First-principles data

With DFT-r2SCAN, we obtain for near-interface V_O in a Hf0.5Zr0.5O2/SiO2/Si(001) heterostructure (0.2 Å into the Si from interface 4, the lower (001) face of Si against SiO2, at a site bonded to 2 Si) (remark: one site in one model; the same calculation in HSE06 missed its lab check) an effective correlation energy U_eff at charge state -1 of -1.23 eV.

Calculations on Ga_Sb in stibnite antimony(III) sulfide (Pnma, No. 62) (4c Wyckoff site, 5 S neighbors, mean distance 2.70 Å) with DD-RSH-CAM (remark: a charge may not be stable; a lower state may be missing) yield a (0/-2) transition level above the valence band of 1.58 eV and a (0/-2) transition level below the conduction band of 0.24 eV.

Calculations on an O atom (neighbours Ga at 1.86 Å (which has 5 O), Ga at 1.92 Å (5 O), In at 2.24 Å (5 O)) in a-In-Ga-O (cation ratio In:Ga = 3:1) (defect-free quenched configuration #6) with LAK ΔSCF on r²SCAN geometries (remark: not checked against measurements; a learned potential made the glass) yield an O 1s core-level shift (CLS) from the mean O binding energy in the pristine film of 0.04 eV.

With r²SCAN+rVV10, we obtain for the band of the symmetric C-H stretch of CH3 bonded to Pt (2 modes per cell) at the reacting site after the step Pt(MeCp)Me3 → Pt(MeCp)Me2* + Me* on pristine Ir(111) (lateral cell size 1.0 nm²) (remark: other bonds also changed, which the equation doesn't show; the product may have lower forms) a mean internuclear distance r of the bonds taking part in the stretch of 1.093 Å and a Cartesian interatomic force constant along the bond of 30.4 eV/Å².

With DD-PBE0 on HSE06 geometries, we obtain for the Cu_i–Y_Hf pair in monoclinic hafnium dioxide (charge -1, spin 1/2, about C1 symmetry, nucleus: Hf with 7 O at 2.04 to 2.26 Å, 4.28 Å from the atom with the most spin) (remark: hardly checked against measurements for such a metal; this charge is never the stable one; the orbital term is left out, and may be large; the isotropic part lacks core polarization) a Hf-177 isotropic HFCC of 41.2 MHz and a ¹⁷⁷Hf anisotropic hyperfine parameter b (A∥ = a + 2b) of 1.29 MHz.

Calculations on Y on Al's site in InAl3As4 (P-43m) (an ordered alloy) with DD-RSH-CAM yield a nearest-neighbour Y–As distance, charge state 0 of 2.74 Å and a displacement of Y from the lattice site in charge state 0 of 0.03 Å.

With DFT-r2SCAN, we obtain for an O atom (bonded to 4 Zn; to 1 Ga and 3 Zn without the defect; 2.68 Å from the defect) at an O vacancy (charge +2; the missing O was bonded to 1 Ga and 2 Zn; nearest metals Zn at 1.7 Å, Ga at 2.6 Å, Zn at 3.1 Å, Zn at 3.2 Å and Ga at 3.3 Å) in a-Ga-Zn-O (cation ratio Ga:Zn = 1:2) (remark: such values missed their lab check; a learned potential made the glass) a ¹⁷O C_Q of 4.80 MHz and a ηQ of 0.81.

With PBEsol + Kubo-Greenwood, we obtain for randomly placed Cl atoms on Si sites in nickel monosilicide (NiSi) (Pnma, No. 62) (concentration 24% on the silicon sublattice, 12.0 per 100 sites overall, frozen ions, orientationally averaged) (remark: a cell changed shape, which a film might not allow) a residual (zero-temperature) resistivity of 191 micro-ohm cm and a concentration-normalised residual resistivity of the defects of 16 μΩ cm per % of sites.

Calculations on a gain peak (mostly the O-H stretch of OH bonded to Hf; the 3rd highest in wavenumber of 3 such) in the infrared difference spectrum (after less before, reacting groups only, field normal to the surface, 20 cm-1 line width) of the step O-Hf(C5H5)(OH)2* + H2O → O-Hf(OH)3* + CpH (earlier: HfCp(NMe2)3 binds at O-H and loses NMe2 as HNMe2, then H2O replaces the grafted group's NMe2 with OH, releasing HNMe2 (twice)) on hydroxylated (101) face of α-cristobalite SiO2 with 4.9 OH nm⁻² present as single silanols (lateral cell size 1.6 nm²) with r²SCAN+rVV10 (remark: not checked against measurements; the product may have lower forms) yield a per-cell gain in infrared absorption intensity, given as that of one equally tall line of 14 km/mol.

Calculations on a Ge vacancy near the interface of GeO2 on Ge(001) (7.9 Å into the Ge from interface 1, at a site bonded to 4 Ge, Fermi level at the VBM of Ge, against Ge) with HISS (remark: one site in one model; not checked against measurements) yield a defect formation energy E_f for q = 0 of 3.77 eV.

Calculations on a surface O atom (bonded to H and 3 La; donating an H bond to F; 0.2 Å below the adsorbate-free surface's top heavy atom) beside reacted ClF3 (split into ClF2 (on La) and F (on La)) on hydroxyl-terminated hexagonal La2O3(0001) with a surface OH density of 10.0 nm⁻² (at a coverage of 0.83/nm²) with r²SCAN+rVV10 (remark: one of several forms of this termination; the surface is metastable, as it has a lower form; other products may be lower) yield a d_O-H of 0.97 Å, a minimum O–La bond length of 2.43 Å, a longest O–La bond length of 3.01 Å and a donated H-bond length (H···F) of 1.97 Å.

Calculations on reacted Al(NMe2)3 (inserted into a surface Ge-Si bond) on H-terminated Si0.5Ge0.5(100)-(2×1) (one H per dimer atom) (at a coverage of 0.82/nm²) with r²SCAN on r²SCAN+rVV10 geometries (remark: one random arrangement of the alloy; other products may be lower) yield a vacuum level with the adsorbate relative to that of the adsorbate-free surface of -0.35 eV.

Calculations on an O atom (bonded to 2 Ga and 1 Zn; 2.92 Å from the defect) at an O vacancy holding one H (charge -1; as H on metal; the missing O was bonded to 3 Ga; nearest metals Ga at 1.5 Å, Ga at 1.7 Å, Ga at 2.1 Å, Zn at 3.6 Å and Ga at 3.6 Å) in amorphous Ga-Zn oxide (Ga:Zn = 2:1) with HSE06 on r²SCAN geometries (remark: such values missed their lab check; a learned potential made the glass; metals trap two of the electrons; the sign means little, as η is near 1) yield a ¹⁷O C_Q of -5.00 MHz.

With PBEsol on HSE06 geometries, we obtain for the Li_i–Zn_Ga pair in β-gallia (charge +1, spin 1/2, on the Ga site with 4 O at a mean 1.84 Å, about C1 symmetry, nucleus: Ga with 4 O at 1.81 to 1.90 Å, 1.9 Å from the atom with the most spin) (remark: the isotropic part lacks core polarization) a Fermi contact term for ⁶⁹Ga of -46.9 MHz and an anisotropic part (A∥ − a_iso)/2 of the ⁶⁹Ga hyperfine interaction of -1.26 MHz.

With PBEsol on r²SCAN+rVV10 geometries, we obtain for (001)-oriented polar orthorhombic Hf0.5Zr0.5O2 (space group Pca2_1) between short-circuited titanium-terminated TiN(111) electrodes (8 cation planes thick, ordered alloy, rock-salt TiN strained to fit the film, abrupt single-domain model, polarization counted from cubic fluorite, with Al in place of the metal of the electrode's first plane at its top interface, at the top electrode) (remark: the same calculation in r2SCAN+rVV10 missed its lab check; electrons in the film probably pin an interface's barrier; includes any change in the interface's bonding) a Φn(P away from electrode) − Φn(P toward electrode) of 0.42 eV.

Calculations on rock-salt SrO with 2 Ba for Sr in 16 formula units (one quasi-random cell, stress-free) with r²SCAN+rVV10 (remark: not checked against measurements) yield a ΔE with respect to 0.875 SrO (rock salt) + 0.125 BaO (rock salt) of 26.4 meV per formula unit.

Calculations on pyridine adsorbed on amorphous Ta2O5 with 4.7 OH per nm² (associative (non-dissociative) adsorption at 0.79 nm⁻²) with ωB97M-V//r²SCAN+rVV10 (remark: not checked against measurements; distant slab atoms move, so it may depend on the cell's size; one small patch, and a learned potential made the glass; the surface is metastable, as it has a lower form) yield an adsorption energy (negative if bound) of -1.54 eV.

With LAK on r²SCAN geometries, we obtain for a Ga atom (bonded to 4 O; 2.89 Å from the defect) at interstitial H (charge -1; as a hydroxyl; nearest metals Ga at 2.4 Å, Ga at 2.5 Å, Ga at 2.5 Å, Ga at 2.7 Å and Ga at 2.9 Å) in amorphous Ga-Zn oxide (Ga:Zn = 5:1) (remark: such values missed their lab check; a learned potential made the glass; metals trap two of the electrons; includes a lasting rearrangement of the glass) a ⁷¹Ga quadrupolar coupling constant C_Q of 12.3 MHz.

Calculations on an O atom (bonded to 2 In and 2 Zn; 2.98 Å from the defect) at an O vacancy (charge +2; the missing O was bonded to 2 In and 2 Zn; nearest metals Zn at 2.2 Å, In at 2.5 Å, Zn at 2.6 Å, In at 2.7 Å and Zn at 3.6 Å) in amorphous In-Ga-Zn-O (In:Ga:Zn = 3:1:1) with HSE06 on r²SCAN geometries (remark: such values missed their lab check; a learned potential made the glass) yield a ¹⁷O C_Q of 3.49 MHz.

With transition-state theory on PBEsol, we obtain for a lone Rh adatom on stepped Pt(111) at the B step (triangular microfacet) (remark: the same calculation in r2SCAN+rVV10 missed its lab check on barriers; functionals disagree on its spin) a hop frequency per pathway on the terrace at 25 °C of 1.2e+08 s⁻¹, a hop frequency per pathway on the terrace at 100 °C of 8.7e+08 s⁻¹, a hop frequency per pathway on the terrace at 250 °C of 8.6e+09 s⁻¹ and a hop frequency per pathway on the terrace at 400 °C of 3e+10 s⁻¹.

Calculations on a Zn atom (bonded to 5 O; to 4 O without the defect; 2.56 Å from the defect) at interstitial H (charge +1; as a hydroxyl; nearest metals Zn at 2.6 Å, In at 2.6 Å, In at 2.7 Å, In at 2.7 Å and In at 2.8 Å) in amorphous In-Ga-Zn-O (In:Ga:Zn = 5:1:3) with DFT-r2SCAN (remark: such values missed their lab check; a learned potential made the glass) yield a ⁶⁷Zn NMR quadrupolar coupling parameter C_Q of 29.2 MHz and a ηQ of 0.43.

With optB88-vdW//rev-vdW-DF2, we obtain for the reaction [CH3][N]1[SiH]2[N]([CH3])[C]12[CH3]* → cyclo[C(CH3)N(CH3)SiHN(CH3)]* on Co(0001) (remark: the same calculation in rev-vdW-DF2 missed its lab check; it probably has a faster way to split; an earlier saddle may be higher; further bonds break past the saddle) a forward activation barrier from the adsorbed reactant of 0.58 eV and an energy of the activated complex relative to the reactant in the gas phase of -2.76 eV.

Calculations on gaseous GaMe(NMe3) (name: methyl(trimethylamine)gallium) with binary-encounter-Bethe (BEB) theory on G0W0 levels//ωB97X-D3(BJ) (remark: not checked against measurements) yield an electron ionization (EI) cross-section peak energy of 70 eV.

Calculations on heavily carbon-doped AlP (F-43m, 1.5×10²¹ dopant atoms/cm³ on 6.25% of the phosphorus sites) (periodic dopants in charge state q = 0, undoped lattice parameters from r2SCAN, w/o SOC) with LAK on r²SCAN geometries (remark: not checked against measurements) yield a rigid-band EV − EF of the undoped host at the same hole density of 0.206 eV and a DOS at the Fermi level in the rigid-band approximation (undoped host, same hole density) of 1.1e+22 per eV per cm³.